Computed values

| formula | symmetry | method | result |
|---|---|---|---|
| barium uranium telluride (Ba3UTe7) | Imm2 | r2SCAN+rVV10 | smallest tellurium–tellurium separation d_min 2.75 Å; nearest-neighbour U–Te distance 3.08 Å; nearest-neighbour Ba–Te distance 3.48 Å |
| Mg2WPt9 | P4/mmm | r2SCAN meta-GGA | nearest-neighbour Mg–Pt distance 2.74 Å; smallest platinum–platinum separation d_min 2.74 Å; nearest-neighbour W–Pt distance 2.74 Å |
| BaZn(SO4)2 | P-3 | r2SCAN meta-GGA | nearest-neighbour S–O distance 1.48 Å; nearest-neighbour Zn–O distance 2.07 Å; nearest-neighbour Ba–O distance 2.91 Å |
| technetium nickel phosphide (Tc3NiP4) | Pm | r2SCAN meta-GGA | nearest-neighbour Ni–P distance 2.28 Å; nearest-neighbour Tc–P distance 2.32 Å |
| sodium mercury arsenide (NaHgAs) | Fddd | r2SCAN+rVV10 | nearest-neighbour Hg–As distance 2.51 Å; nearest-neighbour Na–As distance 2.92 Å |
| La-Pd-Ga compound La3Pd2Ga2 | Pbcm | r2SCAN meta-GGA | nearest-neighbour Pd–Ga distance 2.62 Å; nearest-neighbour La–Pd distance 2.98 Å; nearest-neighbour La–Ga distance 3.15 Å |
| Ba2In2Ge2As | C2/m | r2SCAN meta-GGA | nearest-neighbour In–As distance 2.67 Å; smallest germanium–germanium separation d_min 2.72 Å; nearest-neighbour Ba–As distance 3.19 Å |
| K-Cd-Bi compound K4CdBi2 | C2221 | r2SCAN+rVV10 | nearest-neighbour Cd–Bi distance 2.72 Å; nearest-neighbour K–Bi distance 3.51 Å; nearest-neighbour K–Cd distance 3.58 Å |
| Cu-In-Ga compound CuInGa | P4/nmm | r2SCAN meta-GGA | nearest-neighbour Cu–Ga distance 2.52 Å; nearest-neighbour Cu–In distance 2.72 Å |
| Mg3Pd3Zn2 | Immm | r2SCAN meta-GGA | nearest-neighbour Pd–Zn distance 2.63 Å; nearest-neighbour Mg–Pd distance 2.71 Å |
| ordered Hf0.5Ti1.5Bi | C2/m | r2SCAN meta-GGA | smallest titanium–titanium separation d_min 2.79 Å; nearest-neighbour Ti–Bi distance 2.91 Å; nearest-neighbour Hf–Bi distance 3.01 Å |
| Y-Cu-Zn compound Y3Cu8Zn3 | Immm | r2SCAN meta-GGA | nearest-neighbour Cu–Zn distance 2.45 Å; nearest-neighbour Y–Cu distance 2.90 Å |
| Yb2Ti(BO3)2 | C2/m | r2SCAN+U | nearest-neighbour B–O distance 1.37 Å; nearest-neighbour Ti–O distance 2.12 Å; nearest-neighbour Yb–O distance 2.45 Å |
| lithium magnesium scandium selenide (LiMg2ScSe4) | P2/m | r2SCAN meta-GGA | nearest-neighbour Li–Se distance 2.68 Å; nearest-neighbour Sc–Se distance 2.69 Å; nearest-neighbour Mg–Se distance 2.71 Å |
| BaBe2(BO3)2 | C2/c | r2SCAN meta-GGA | nearest-neighbour B–O distance 1.37 Å; nearest-neighbour Be–O distance 1.61 Å; nearest-neighbour Ba–O distance 2.78 Å |
| sodium lithium molybdenum chloride (NaLiMoCl6) | P-31c | r2SCAN+U | nearest-neighbour Mo–Cl distance 2.40 Å; nearest-neighbour Li–Cl distance 2.55 Å; nearest-neighbour Na–Cl distance 2.81 Å |
| calcium gallium arsenide (CaGaAs) | Cmcm | r2SCAN meta-GGA | smallest gallium–gallium separation d_min 2.55 Å; nearest-neighbour Ga–As distance 2.58 Å; nearest-neighbour Ca–As distance 3.02 Å |
| Ni-Pt-Au compound Ni2PtAu | P4/nmm | r2SCAN meta-GGA | smallest nickel–nickel separation d_min 2.42 Å; nearest-neighbour Ni–Pt distance 2.60 Å; nearest-neighbour Ni–Au distance 2.69 Å |
| Ta6FeAs2 | P-62m | r2SCAN meta-GGA | nearest-neighbour Ta–Fe distance 2.45 Å; nearest-neighbour Ta–As distance 2.70 Å |
| Sc-Zn-Ga compound ScZn4Ga2 | Cmmm | r2SCAN meta-GGA | smallest gallium–gallium separation d_min 2.36 Å; nearest-neighbour Zn–Ga distance 2.50 Å; nearest-neighbour Sc–Ga distance 3.01 Å |
| barium iridium copper antimonide (Ba2Ir3CuSb4) | P-4m2 | r2SCAN meta-GGA | nearest-neighbour Ir–Sb distance 2.66 Å; nearest-neighbour Cu–Sb distance 2.70 Å; nearest-neighbour Ba–Ir distance 3.49 Å |
| C15H9BrN2O | P-1 | r2SCAN+rVV10 | nearest-neighbour C–H distance 1.08 Å; nearest-neighbour C–N distance 1.16 Å; nearest-neighbour C–O distance 1.23 Å; smallest carbon–carbon separation d_min 1.35 Å; nearest-neighbour C–Br distance 1.90 Å |
| ordered Hf0.5Zr0.5Ga3 | P4/mmm | r2SCAN meta-GGA | smallest gallium–gallium separation d_min 2.88 Å; nearest-neighbour Hf–Ga distance 2.88 Å; nearest-neighbour Zr–Ga distance 2.88 Å |
| europium yttrium sulfide (EuY2S4) | Pnma | r2SCAN meta-GGA | nearest-neighbour Y–S distance 2.72 Å; nearest-neighbour Eu–S distance 2.95 Å |